Computed values

When Sn (Fd-3m) is measured, the C11 is 69 GPa (gray tin, 300 K), the C12 is 29 GPa (diamond) and the C44 is 36.2 GPa (gray tin). When Sn (I41/amd) is measured, the shear modulus is 20.8 GPa. When Sn (tetragonal, I41/amd) is measured, the Young's modulus is 49.9 GPa. DFT (PBE) gives gray tin (Sn) a density of states within about 0.4 eV of the Fermi level of 0.106 states/eV per atom, a shear modulus (Hill average) of 20.22 GPa, a Young's modulus (Hill average) of 51.00 GPa, an elastic constant C11 of 54.38 GPa, an elastic constant C12 of 26.20 GPa and an elastic constant C44 of 25.75 GPa.

DFT (PBEsol) gives an As atom occupying a Sn lattice site (As_Sn) in Au1 Sn1 in No. 63 (-1.5% biaxial strain in the (11-20) plane, 1/16 doping) a density of states within about 0.4 eV of the Fermi level of 0.358 states/eV per atom.

rev-vdW-DF2 predicts that Sb substituting for Te in HfZrSe2Te2 in P2/m (25% Sb) has a density of states within about 0.4 eV of the Fermi level of 0.315 states/eV per atom.

DFT-LDA predicts that C1 Ge3 in No. 160 has a density of states within about 0.4 eV of the Fermi level of 0.127 states/eV per atom.

DFT (PBEsol) gives C1 Sn1 Te1 Zn1 in No. 160 a density of states within about 0.4 eV of the Fermi level of 0.133 states/eV per atom.

WC predicts that a Cd atom occupying a Pb lattice site (Cd_Pb) in Pb1 Pd6 Zn1 in No. 123 (substituted fraction x = 1/4) has a density of states within about 0.4 eV of the Fermi level of 0.848 states/eV per atom.

DFT (PBE) gives Al1 Pd6 Zn1 in No. 123 (remark: doubtful) a density of states within about 0.4 eV of the Fermi level of 0.764 states/eV per atom.

r2SCAN meta-GGA gives a Sb atom occupying a Ge lattice site (Sb_Ge) (site 1 of 5) in ordered Sn0.5Ge0.5 in No. 8 (substituted fraction x = 1/15) a density of states within about 0.4 eV of the Fermi level of 0.173 states/eV per atom.